First-principles data

With r2SCAN+rVV10, we obtain for tetragonal Zn<sub>4</sub>PNCl<sub>2</sub> [I-42m, tetragonal] a theoretical least direct gap of 1.91 eV.
With r2SCAN, we obtain for orthorhombic Rb<sub>2</sub>GaO<sub>2</sub>F [Pna2<sub>1</sub>, orthorhombic] a hole self-trapping energy of 0.73 eV and a depth of the self-trapped hole's level of 1.76 eV.
Calculations on trigonal BaBi<sub>2</sub>V<sub>4</sub>O<sub>16</sub> [P-3, trigonal] with G0W0 from r2SCAN yield a theoretical band gap by G0W0 of 3.25 eV.
Calculations on zinc-blende CdTe [F-43m] with DD-RSH-CAM with spin-orbit coupling yield a theoretical excess of the least direct gap over the band gap by DD-RSH-CAM of 0.00 eV.
With r2SCAN+rVV10, we obtain for monoclinic BiScO<sub>4</sub> [P2/c, monoclinic] a theoretical least direct gap of 1.63 eV.
With r2SCAN, we obtain for rhombohedral CaNi<sub>5</sub>In [R-3m, rhombohedral] a bulk modulus of 128 GPa.
With r2SCAN, we obtain for an interstitial He atom in tetragonal Sr<sub>2</sub>Ta<sub>5</sub>O<sub>9</sub> [P4/mmm, tetragonal] (remark: in a cell of 32 atoms) a binding energy of one added He atom of -1.36 eV and a volume that one added He atom takes up of 3.1 Å³.
When Dy2O3 (C-type, Ia-3) is measured, the formation enthalpy is -1863 kJ/mol (298.15 K). With r2SCAN+rVV10, we obtain for A-type Dy<sub>2</sub>O<sub>3</sub> an energy of formation of -3.94 eV per atom.
Calculations on rhombohedral Y<sub>2</sub>ZnSbBr [R-3m, rhombohedral] with r2SCAN yield an energy of formation of -1.26 eV per atom.
With r2SCAN, we obtain for a (4 0 1) slab of orthorhombic Sc<sub>5</sub>Pt<sub>2</sub>In<sub>4</sub> [Pbam, orthorhombic] a work function of 3.81 eV.
Calculations on rhombohedral Y<sub>6</sub>WO<sub>12</sub> [R-3, rhombohedral] with r2SCAN+rVV10 yield a net moment of 0.00 μB per atom.
With r2SCAN, we obtain for tetragonal MnHfTe [P4/nmm, tetragonal] a shear modulus of 26 GPa and a Young's modulus of 64 GPa.
With HSE06+D3, we obtain for LiCu2SbS4 [I-42m] an energy of formation of -0.53 eV per atom.
With r2SCAN, we obtain for orthorhombic Hf<sub>2</sub>GeSi<sub>3</sub> [Pmmn, orthorhombic] an energy of formation of -0.54 eV per atom.
Calculations on tetragonal KBa<sub>3</sub>Sr<sub>4</sub>Ir<sub>4</sub>Ta<sub>4</sub>O<sub>24</sub> [P-42m, tetragonal] with r2SCAN yield a volume of 12.9 Å³ per atom.
Calculations on TcTe7S4O28 [P1] with r2SCAN+rVV10 yield a theoretical band gap of 2.15 eV.
Calculations on tetragonal LaSmO<sub>2</sub>I<sub>2</sub> [P4mm, tetragonal] with r2SCANh yield an energy of formation of -3.08 eV per atom.
With the study of adsorption in HSE06+D4 (starting from r2SCAN's structures), we obtain for a (01-12) slab of rhombohedral Fe<sub>2</sub>Mo<sub>3</sub>O<sub>12</sub> [R-3, rhombohedral] (slab: large) an adsorption energy of Cl by HSE06+D4 of 1.92 eV, an adsorption energy of F by HSE06+D4 of 2.65 eV and an adsorption energy of Cl less that of F by HSE06+D4 of -0.73 eV.
With an optimally tuned hybrid (PBE-based), we obtain for triclinic TlLu<sub>7</sub>Ge<sub>4</sub>O<sub>20</sub> [P1, triclinic] a tuned share of exact exchange at short range of 24.8 % and a spread of the Wannier function that it's tuned on of 2.32 Å².
With r2SCAN, we obtain for a (11-20) slab of hexagonal ScRhTe [P6<sub>3</sub>mc, hexagonal] a surface energy of 1.07 J/m².
Calculations on a (1 1 0) slab of cubic Co<sub>2</sub>ZrIn [Fm-3m, cubic] with r2SCAN (remark: on (110), with the saddle 0.33 eV below the gas) yield a barrier to splitting gaseous NH3 in r2SCAN of 0.00 eV.
With r2SCAN+rVV10, we obtain for hexagonal Ca<sub>5</sub>As<sub>3</sub> [P6<sub>3</sub>/mcm, hexagonal] (remark: the magnetic order is undecided) a net moment of 0.12 μB per atom.
With r2SCAN+U, we obtain for monoclinic FeGa(AsO<sub>4</sub>)<sub>2</sub> [C2, monoclinic] a bulk modulus of 14 GPa.
With r2SCAN+rVV10, we obtain for monoclinic PuO<sub>2</sub>(SO<sub>4</sub>) [C2/m, monoclinic] an exfoliation energy of 11.0 meV/Å² and an exfoliation energy without the dispersion term of -0.60 meV/Å².